Calculated properties

formula, symmetry, case, theory, remark, result
monoclinic BaCu(TeO3)2, "C2/c, no. 15", -, r2SCAN, -, rms displacement of Te along the a axis at 298 K 0.109 Å; rms displacement of O along the a axis at 298 K 0.148 Å
SrIrO4, Pbcm, 193Ir Mössbauer spectrum, r2SCAN, -, quadrupole splitting ΔEQ of Ir -8.09 mm/s; electric field gradient Vzz at Ir -52.2 ×10²¹ V/m²; Ir quadrupolar asymmetry parameter ηQ 0.19
hexagonal BaCaAu4, "P6/mmm, no. 191", Au-197 Mossbauer data, r2SCAN, -, quadrupole splitting ΔEQ of Au 2.45 mm/s; electric field gradient Vzz at Au 23.1 ×10²¹ V/m²; Au quadrupolar asymmetry parameter ηQ 0.00
orthorhombic Mn4AsP3, "Pmm2, no. 25", -, r2SCAN, -, elastic modulus c12 42.9 GPa; elastic modulus c22 143 GPa
tetragonal LaMn2P2, "I4/mmm, no. 139", -, r²SCAN+SOC, -, mL(Mn) with spins along the c direction 0.013 μ_B; μ_orb of Mn (spins ∥ a) 0.014 μ_B
monoclinic KVP2S7, "C2, no. 5", -, r2SCAN, -, rms displacement of P along the a axis at 298 K 0.104 Å; b-axis RMS displacement of P at 298 K 0.112 Å; r.m.s. amplitude of thermal vibration of P along the c-axis at T = 298 K 0.134 Å; rms displacement of S along the a axis at 298 K 0.142 Å; b-axis RMS displacement of S at 298 K 0.139 Å; r.m.s. amplitude of thermal vibration of S along the c-axis at T = 298 K 0.152 Å
tetragonal Li4NpS5, "I4/m, no. 87", -, r²SCAN shifted to the HSE06 gap, -, direct absorption coefficient at 589 nm 14 per μm; ideal solar cell efficiency for a 0.5 μm thick absorber with direct absorption only 29.3 %
rhombohedral RbIn(SeO4)2, "R-3, no. 148", calculated at 300 K, r2SCAN, -, "median phonon lifetime (heat-carrying modes, minimum-κ direction) 3.6 ps"
rhombohedral Sr2CuAl, "R3m, no. 160", -, r²SCAN+rVV10, -, electric field gradient Vzz at Cu 5.04 ×10²¹ V/m²; Cu quadrupolar asymmetry parameter ηQ 0.00; magnitude of e²qQ/h at the Cu site 26.8 MHz; highest Cu NQR frequency 13.4 MHz; electric field gradient Vzz at Al 2.09 ×10²¹ V/m²; Al quadrupolar asymmetry parameter ηQ 0.00
Ni1.75Mg0.25V2O7, P21/c, random alloy, r²SCAN+U, -, net spin moment ms 0.00 Bohr magnetons per atom
LaMg8Ir4, I4/mmm, -, r2SCAN, -, magnitude of e²qQ/h at the Ir site 817 MHz; highest Ir NQR frequency 409 MHz
wolframite InNbO4, -, "titanium replacing niobium, at the chemical potential limit most favorable to the defect", r²SCAN with HSE06 band edges, further charges may be stable, E_form at the VBM (q = +3) -0.96 eV; E_form at the VBM (q = +2) -0.10 eV; E_form at the VBM (q = +1) 0.64 eV; E_form at the VBM (q = -1) 2.93 eV
tetragonal Ni2Pd9Cu, "P4/mmm, no. 123", -, r2SCAN, -, mean Bader basin volume V_Bader of Ni 11.1 Å^3; mean Bader basin volume V_Bader of Pd 15.1 Å^3; mean Bader basin volume V_Bader of Cu 11.2 Å^3
AlB2-type CrB2, "P6/mmm, no. 191", "Cr 2p XPS peak, reference: chromium, in space group 229", r2SCAN, -, core-electron binding energy (CEBE) measured from the Fermi level 573.86 eV
triclinic Nb2S9, "P-1, no. 2", -, HSE06+SOC, -, ni at 900 K 2.2e+15 per cm³
CrAs, P63/mmc, -, r²SCAN+SOC, -, MAE per unit volume -0.21 MJ/m³; MAE -0.044 meV per magnetic atom
monoclinic C11H8Br3HgN3O, "C2/m, no. 12", -, r²SCAN+rVV10, -, electric field gradient Vzz at Hg -40.4 ×10²¹ V/m²; Hg quadrupolar asymmetry parameter ηQ 0.96; magnitude of e²qQ/h at the Hg site 378 MHz; highest Hg NQR frequency 216 MHz; O quadrupolar asymmetry parameter ηQ 0.08
monoclinic In2SnBi2, "C2/m, no. 12", -, r²SCAN+rVV10, -, energy of the lowest-lying plasmon 12.04 eV; bandwidth of hyperbolic dispersion 0.00 eV
orthorhombic ZrSe5, "Cmcm, no. 63", n-type conduction, HSE06+SOC, -, peak τ-scaled power factor σS²/τ at room temperature 17 ×10¹⁰ W/(m K² s)
BaLu2O4, Pnma, -, r2SCAN, -, Fröhlich polaron coupling constant for holes 4.49; polaron binding energy Ep (holes) 306 meV
cubic TiCoRuAl, "F-43m, no. 216", hole transport, HSE06+SOC, -, "Seebeck coefficient (1e+18 cm⁻³ doping, 900 K) 209 uV/K; Seebeck coefficient (1e+19 cm⁻³ doping, 900 K) 415 uV/K; Seebeck coefficient (1e+20 cm⁻³ doping, 900 K) 257 uV/K; Seebeck coefficient (1e+21 cm⁻³ doping, 900 K) 109 uV/K"
orthorhombic Ti3VGa2, "Cmmm, no. 65", -, r²SCAN+SOC, -, MAE per unit volume 0.023 MJ/m³; MAE 0.013 meV per magnetic atom
monoclinic Na2TiSnCl8, "P2/m, no. 10", -, r²SCAN+rVV10 shifted to the HSE06 gap, -, n at 589 nm 1.48
G-La2Si2O7, -, -, GW (G0W0 from r²SCAN), -, theoretical VBM–CBM gap 7.81 eV
Y3Rh9Sn3Si2, P-62m, -, HSE06+SOC, -, undoped thermopower at room temperature with ∇T along a 4 uV/K; undoped thermopower at 600 K with ∇T along a 4 uV/K; undoped thermopower at 900 K with ∇T along a 4 uV/K; undoped thermopower at room temperature with ∇T along c -6 uV/K; undoped thermopower at 600 K with ∇T along c -11 uV/K
orthorhombic Mg2MnPd5, "Pbam, no. 55", -, r²SCAN+SOC, -, MAE per unit volume 0.036 MJ/m³; MAE 0.027 meV per magnetic atom
triclinic Sr2Fe2(PO4)3F2, "P-1, no. 2", -, r²SCAN+U shifted to the HSE06 gap, -, direct absorption coefficient at 589 nm 5.4 per μm
tetragonal HfAu4, "I4/m, no. 87", -, r2SCAN, -, electric field gradient Vzz at Au -4.54 ×10²¹ V/m²; Au quadrupolar asymmetry parameter ηQ 0.49
monoclinic SrMg3Au, "P21/m, no. 11", -, r2SCAN, -, magnitude of e²qQ/h at the Au site 244 MHz; highest Au NQR frequency 135 MHz
monoclinic YGaO3, "C2/c, no. 15", -, r2SCAN, -, polaron-renormalized hole effective mass 11 m₀
InP0.6875Sb0.3125/GaSb on GaSb(001), -, -, HSE06+SOC, -, CBO (GaSb relative to InP0.6875Sb0.3125) 0.435 eV; theoretical band gap Eg of InP0.6875Sb0.3125 0.573 eV
LiLa2TaO6, P21/c, electrons, HSE06+SOC, -, "Seebeck coefficient (1e+18 cm⁻³ doping, 600 K) -697 uV/K; Seebeck coefficient (1e+19 cm⁻³ doping, 600 K) -499 uV/K; Seebeck coefficient (1e+20 cm⁻³ doping, 600 K) -305 uV/K; Seebeck coefficient (1e+21 cm⁻³ doping, 600 K) -131 uV/K"